Simulation summary

- CaCoO6Sr3 in R-3c: r²SCAN+U and HSE06 maximum polar LO phonon wavenumber 592 cm⁻¹